Computed values

With PBE, we obtain for LaNi2P2(100) [I4/mmm, No. 139] (8.0-Å-thick slab) a work function of 3.9 eV.